{"formula": "TeZn", "sg": "F-43m", "case": "interstitial-type Frank partial dislocation, (111) stacking fault bounded by 1/3⟨111⟩ partials running along ⟨110⟩, minimum-energy core found, arrayed dipoles with a core-to-core spacing of 22 Å", "xc": "r2SCAN", "remark": "not checked against measurements", "smallest bond angle in the tellurium-core dislocation structure [°]": 86, "θ_max at the Te core [°]": 131, "minimum relative change in atomic Voronoi volume at the Te core, relative to bulk [%]": -5.8, "most positive relative deviation of an atom's Voronoi cell volume from its bulk value at the Te core [%]": 20.7}
{"formula": "SeZn", "sg": "F-43m", "case": "Lomer dislocation, dislocation with b = 1/2⟨110⟩ lying along ⟨110⟩ in the (001) slip plane, lowest-lying core structure located, periodic dipole model, 19 Å between cores", "xc": "r2SCAN", "remark": "not checked against measurements; the crystal between the cell's cores is strongly sheared", "smallest bond angle in the selenium-core dislocation structure [°]": 90, "θ_max at the Se core [°]": 126, "minimum relative change in atomic Voronoi volume at the Se core, relative to bulk [%]": -8.5, "most positive relative deviation of an atom's Voronoi cell volume from its bulk value at the Se core [%]": 19.5}
{"formula": "ZnO", "sg": "P63mc", "case": "Frank–Shockley partial, Burgers vector 1/6⟨2-203⟩, line along ⟨11-20⟩, fault plane (0001), lowest core structure found, dipole array with cores 13 Å apart", "xc": "r2SCAN", "remark": "not checked against measurements", "smallest bond angle in the oxygen-core dislocation structure [°]": 83, "θ_max at the O core [°]": 136, "minimum relative change in atomic Voronoi volume at the O core, relative to bulk [%]": -8.2, "most positive relative deviation of an atom's Voronoi cell volume from its bulk value at the O core [%]": 13.6}
{"formula": "AsB", "sg": "F-43m", "case": "interstitial-type Frank partial dislocation, Burgers vector 1/3⟨111⟩, line along ⟨110⟩, fault plane (111), core structure: 5/7 ring, with every atom fourfold, dipole array with cores 17 Å apart", "xc": "r2SCAN", "remark": "not checked against measurements; the cell has little or no gap, so it may not be converged", "smallest bond angle in the boron-core dislocation structure [°]": 86, "θ_max at the B core [°]": 137}